First-principles data

- gas-phase dissociative ionization e⁻ + MgEt(NH2) → Mg(NH2) + C2H5⁺ + 2 e⁻: B2GP-PLYP-D3(BJ)//ωB97X-D3(BJ) (remark: not checked against measurements) thermochemical threshold Eth(0 K) 10.44 eV
- gas-phase ion-pair dissociation e⁻ + ScFCl2 → ScFCl⁺ + Cl⁻ + e⁻: CCSD(T)//ωB97X-D3(BJ) (remark: not checked against measurements) thermochemical threshold Eth(0 K) 8.86 eV
- dissociative electron attachment to gas-phase CoCl(CO)3 producing CoCl(CO)2⁻ and CO: B2GP-PLYP-D3(BJ)//ωB97X-D3(BJ) (remark: not checked against measurements; a ground state's spin is unsure) thermochemical threshold Eth(0 K) -0.37 eV
- the gas-phase dissociative electron attachment e⁻ + GeMe3(SiCl3) → GeMe2(SiCl3) + CH3⁻: ωB97M-V//ωB97X-D3(BJ) (remark: not checked against measurements) thermochemical threshold Eth(0 K) 3.29 eV
- gas-phase ion-pair formation e⁻ + InMe(NEt2) → In(NEt2)⁺ + CH3⁻ + e⁻: r²SCAN-D4//ωB97X-D3(BJ) (remark: not checked against measurements) thermochemical threshold Eth(0 K) 7.49 eV
- dissociative (e,2e) reaction of gas-phase SbHBr leading to neutral SbBr and the H⁺ ion: B2GP-PLYP-D3(BJ)//ωB97X-D3(BJ) (remark: not checked against measurements) thermochemical threshold Eth(0 K) 15.99 eV
- gas-phase dissociative electron attachment e⁻ + InMe2(GeH3) → InMe2⁻ + GeH3: B2GP-PLYP-D3(BJ)//ωB97X-D3(BJ) (remark: not checked against measurements) thermochemical threshold Eth(0 K) 1.44 eV
- dipolar dissociation (DD) channel e + RuH2F2 → F⁻ + [RuH2F]⁺ + e (gas phase, rearranged cation): PBE0-D3(BJ)//ωB97X-D3(BJ) (remark: not checked against measurements) thermochemical threshold Eth(0 K) 9.87 eV
- gas-phase dissociative ionization e⁻ + Ti(OtBu) → Ti⁺ + OtBu + 2 e⁻: CCSD(T)//ωB97X-D3(BJ) (remark: not checked against measurements; a ground state's spin is unsure; spin-contaminated) thermochemical threshold Eth(0 K) 11.31 eV
- dissociative (e,2e) reaction of gas-phase CHCl2I leading to neutral CHCl2 and the I⁺ ion: r²SCAN-D4//ωB97X-D3(BJ) thermochemical threshold Eth(0 K) 12.07 eV
- gas-phase ion-pair formation e⁻ + SiMe2(NEt2) → SiMe2⁻ + NEt2⁺ (rearranged) + e⁻: CCSD(T)//ωB97X-D3(BJ) (remark: not checked against measurements) thermochemical threshold Eth(0 K) 7.56 eV
- the gas-phase dissociative electron attachment e⁻ + HNEt2 → CH3CHNHCH2CH3 + H⁻, parent molecule: diethylamine: ωB97M-V//ωB97X-D3(BJ) (remark: not checked against measurements) thermochemical threshold Eth(0 K) 3.08 eV
- gas-phase ion-pair dissociation e⁻ + VI4 → VI3⁺ + I⁻ + e⁻: ωB97M-V//ωB97X-D3(BJ) (remark: not checked against measurements) thermochemical threshold Eth(0 K) 7.25 eV
- gas-phase dissociative ionization e⁻ + GeH(OMe)3 → Ge(OMe)3⁺ + H + 2 e⁻: r²SCAN-D4//ωB97X-D3(BJ) (remark: not checked against measurements) thermochemical threshold Eth(0 K) 10.46 eV
- gas-phase ion-pair dissociation e⁻ + AlHBr2 → AlHBr⁺ + Br⁻ + e⁻: PBE0-D3(BJ)//ωB97X-D3(BJ) (remark: not checked against measurements) thermochemical threshold Eth(0 K) 8.37 eV
- loss of O⁻ from TeOF2 on gas-phase electron attachment to leave neutral TeF2: PBE0-D3(BJ)//ωB97X-D3(BJ) (remark: not checked against measurements) thermochemical threshold Eth(0 K) 2.90 eV
- gas-phase ion-pair formation e⁻ + AlMe2(OCH2CF3) → AlMe(OCH2CF3)⁺ (rearranged) + CH3⁻ + e⁻: ωB97M-V//ωB97X-D3(BJ) (remark: not checked against measurements) thermochemical threshold Eth(0 K) 9.54 eV
- gas-phase ion-pair formation e⁻ + aniline → C6H6N⁺ (SMILES [NH]c1ccccc1) + H⁻ + e⁻: ωB97M-V//ωB97X-D3(BJ) (remark: not checked against measurements) thermochemical threshold Eth(0 K) 11.09 eV
- gas-phase dissociative ionization e⁻ + GaMe2(OCH2CF3) → GaMe2 + OCH2CF3⁺ (rearranged) + 2 e⁻: ωB97M-V//ωB97X-D3(BJ) (remark: not checked against measurements) thermochemical threshold Eth(0 K) 12.08 eV
- gas-phase dissociative ionization e⁻ + TiCpH2 → TiCpH + H⁺ + 2 e⁻: r²SCAN-D4//ωB97X-D3(BJ) (remark: not checked against measurements) thermochemical threshold Eth(0 K) 16.05 eV
- loss of Cl⁻ from RuOCl on gas-phase electron attachment to leave neutral RuO: B2GP-PLYP-D3(BJ)//ωB97X-D3(BJ) (remark: not checked against measurements; a ground state's spin is unsure) thermochemical threshold Eth(0 K) 0.08 eV
- dissociative electron attachment to gas-phase CH3CHFCH3 producing CH3CHF⁻ and CH3, parent molecule: 2-fluoropropane: r²SCAN-D4//ωB97X-D3(BJ) (remark: not checked against measurements) thermochemical threshold Eth(0 K) 3.64 eV
- reaction AgCl(N2)(g) + e⁻ → AgCl⁻(g) + N2⁺(g) + e⁻: ωB97M-V//ωB97X-D3(BJ) (remark: not checked against measurements; unsure, as CCSD(T) disagrees) thermochemical threshold Eth(0 K) 14.98 eV
- dissociative ionization of gaseous RhCl2(NH2) by electron impact to give RhCl2 + NH2⁺ + 2 e⁻: PBE0-D3(BJ)//ωB97X-D3(BJ) (remark: not checked against measurements; a ground state's spin is unsure) thermochemical threshold Eth(0 K) 13.18 eV